Simulation summary

With GGA-PBEsol, we obtain for PrCu2P2 in P4/nmm a cell volume per atom of 16 A^3/atom.

With HSE06, we obtain for Yb5Si3 in P63/mcm a computed band gap E_g of 0.0 eV.

With HSE06, we obtain for an aluminum substitutional on silicon (5-fold site) in Y2NbIr4Si3 in P-4m2 (1 in 12) a DOS within ~0.4 eV of E_F of 0.410 states/eV per atom.

With r²SCAN, we obtain for Zn8N4H3F in C222 a direction-averaged hole mass m_h (harmonic mean) of 0.523 mₑ.

With HSE06, we obtain for a phosphorus substitutional on selenium in Pd3Tl2Se2 in R-3m (1 in 8) a substitutional energy of 0.5 eV.

With r²SCAN, we obtain for a film, in (001) orientation, of Cr2TeO6 (about 9 Å thick) an E_vac − E_VBM of 7.3 eV.

Calculations on the (010) surface of In3AlN2As2 in Cm (5.5 Å film) with PET-MAD-S 1.6 (machine-learned potential) yield a surface formation energy of 0.6 J m-2.

With r2SCAN+SOC, we obtain for the (10-10) surface of MgScPt in P-62m (6.1 Å film) a computed band gap E_g of 0.0 eV.

Calculations on CdZn3S2Te2 in Pm with r²SCAN yield a cell parameter a of 7.180 angstrom, a unit-cell edge length b of 4.157 angstrom and a cell parameter along the c axis of 7.225 angstrom.

Calculations on Ag substituting for Ru (next to 6 Co and 6 Ru) in RuCo in R-3m (25% Ag) with PBEsol+DMFT yield a maximum dynamically screened moment of a d shell in the paramagnetic state of 1.273 μB and a maximum instantaneous local moment of a d shell of 1.773 μB.

With r2SCAN+rVV10, we obtain for a neutral missing oxygen atom (site 2 of 6) in CsP2H3O6 in P-1 (24-atom cell, from the pure elements) an E_f of 3.7 eV.

With GGA-PBEsol, we obtain for an oxygen substitutional on nitrogen in Ba2RuZnN in P4/mmm (1 in 6) a substitutional energy of -2.4 eV.

With GGA-PBEsol, we obtain for a neutral missing sulfur atom (site 4 of 4) in MgCd5S4Te2 in P3m1 (36-atom cell, from the pure elements) an E_f of 2.8 eV.

With RS-DDH, we obtain for a neutral missing copper atom in LiCuAl2Se4 in I-42m (32-atom cell) a computed largest eigenvalue gap in the neighborhood of the Fermi level of 2.310 eV, a computed highest occupied to lowest unoccupied eigenvalue gap of 0.000 eV and a largest single-site spin moment (m_max) of 0.172 μB.

Calculations on the (1 0 0) surface of ScAsTe in P4/nmm (9.7 Å film) with r²SCAN yield a DOS within ~0.2 eV of E_F of 0.464 states/eV per atom.

Calculations on a nickel substitutional on silicon in cubic perovskite SrSiO3 (1 in 8) with HSE06 (remark: doubtful: the moment doesn't fit the electron count, so bands are partly filled on this k-mesh) yield a computed largest eigenvalue gap in the neighborhood of the Fermi level of 5.248 eV, a computed highest occupied to lowest unoccupied eigenvalue gap of 0.000 eV, a M_tot per cell of 2.5 μB and a largest single-site spin moment (m_max) of 1.743 μB.